[r2SCAN+U] CoBO3 (space group R-3c): hydrostatic pressure coefficient of the energy gap = 11.2 meV/GPa, calculated V(dE_g/dV) = -2.63 eV, calculated V(∂E_g^dir/∂V) = -2.33 eV, bulk modulus −V(∂P/∂V) = 234 GPa
[r2SCAN+rVV10] monoclinic C11H12F3NO2 (space group #4): enthalpy of formation = -0.3 eV per atom
[r²SCAN] cubic Ir2Zr (space group #227): Re(ε) at 633 nm = -2.3, Im(ε) at 633 nm = 44
[r²SCAN] tetragonal AlGa4Mg5 (space group #123) (remark: metallic, and in good metals electrons carry most of the heat): Pugh's ratio B/G = 1.85, longitudinal acoustic velocity = 5.03 km s⁻¹, shear wave velocity = 2.82 km s⁻¹, average sound velocity = 3.14 km s⁻¹, Debye temperature T_D = 353 K, minimal lattice thermal conductivity (k_min) = 0.85 W m-1 K-1
[r²SCAN] monoclinic Au4CuPd (space group #12) (remark: elastically unstable): elastic constant C46 = 23.9 GPa
[r²SCAN] hexagonal AlCuTb (space group #189): shear elastic modulus = 42.9 GPa, modulus of elasticity = 111 GPa, Poisson coefficient = 0.29, calculated density = 7.26 g/cm3, bulk modulus −V(∂P/∂V) = 88.1 GPa, Ranganathan–Ostoja-Starzewski anisotropy index = 0.82
[r²SCAN] tetragonal AgPt3Fe2 (space group #123): shear elastic modulus = 61.2 GPa, modulus of elasticity = 166 GPa, Poisson coefficient = 0.36, calculated density = 15.2 g/cm3, bulk modulus −V(∂P/∂V) = 191 GPa, Ranganathan–Ostoja-Starzewski anisotropy index = 0.62
[r²SCAN] Sc3InP (space group Pm-3m): Re(ε) at 633 nm = 3.1, Im(ε) at 633 nm = 31